Computed values

crystal & space group & functional & optical dielectric constant (real part, 633 nm) & optical dielectric constant (imaginary part, 633 nm) \\
\hline
AlPtNiSc & #216 & r2SCAN & -4.1 & 11 \\
beta-Rh$_2$As & - & r2SCAN & 5.2 & 23 \\
AuMoTi$_2$ & #123 & r2SCAN & 9.7 & 32 \\
Zn$_4$CuRh$_3$Sr$_2$ & #115 & r2SCAN & -5.6 & 17 \\
InCe$_3$ & #221 & r2SCAN & -9.7 & 26 \\
In$_4$ScLa$_3$ & #123 & r2SCAN & -2.3 & 22 \\
AlPtPdLa & #187 & r2SCAN & -3.6 & 9.3 \\
Au6Ge2Bi & C2/m & r2SCAN & -23 & 23 \\
Sc3Ni6In2 & Im-3m & r2SCAN & -9.9 & 23 \\
Ba4Bi3FeO12 & Im-3m & r²SCAN+U & 4.8 & 3.2 \\
IrLaBa & #166 & r²SCAN+rVV10 & 2.8 & 8.3 \\
Pt$_3$YCa$_2$ & #65 & r2SCAN & -14 & 14 \\